Calculated properties

We ran DFT-PBEsol on Au1 Pd1 Sb2 (P-3m1) (at 1 GPa) and found that its volume is 21.5 Å^3/atom.
We ran DFT-PBEsol on Y2Ga2Se (R-3m) and found that its volume is 21.5 Å^3/atom.
When In5N2Sb3 (Imm2) is calculated with DFT-r2SCAN, the volume is 25.7 Å^3/atom.
When ordered K0.5Rb2.5CuBr2 (C2/m) is calculated with r2SCAN+SOC (remark: doubtful), the hole effective mass mh* harmonically averaged over directions is 2.377 mₑ.
We ran DFT-r2SCAN on Ag1 Au1 Cs2 P2 Rb2 (C2) and found that its volume is 33.3 Å^3/atom.
We ran HSE06+D3 on TiSeS4 (P2/m) (on the lattice of ZrSeS4) and found that its calculated minimum direct energy gap is 1.096 eV, its Voigt–Reuss–Hill shear modulus is 19.54 GPa, its aggregate Young's modulus Y (VRH) is 43.98 GPa and its Hill-averaged Poisson ratio is 0.125.
When full-Heusler ZrCo2Ga (Fm-3m) is calculated with rev-vdW-DF2+SOC, the net spin moment is 0.24 Bohr magnetons per atom.
We ran DD-r2SCANH on KLaHfTiO6 (F-43m) and found that its calculated energy gap is 4.52 eV.